Simulation summary

compound & symmetry & theory & formation energy [eV/atom] \\
\hline
ordered VGa$_{0.75}$Al$_{2.25}$ & Pmm2, No. 25 & r2SCAN meta-GGA & -0.30 \\
TcSO$_{6}$F & P2$_{1}$/c, No. 14 & r2SCAN+rVV10 & -1.45 \\
Rb3TlF6 & P21/c & r2SCAN meta-GGA & -2.65 \\
Th2WTeO10 & P-1 & r2SCAN meta-GGA & -2.71 \\
BaAgPb & P$\bar{6}$m2, No. 187 & r2SCAN meta-GGA & -0.50 \\
CaHBO$_{3}$ & P2$_{1}$, No. 4 & r2SCAN+rVV10 & -2.60 \\
LiLuS2 & R-3m & r2SCAN meta-GGA & -2.09 \\
Cu$_{2}$GaRhO$_{4}$ & R$\bar{3}$m, No. 166 & r2SCAN meta-GGA & -1.15 \\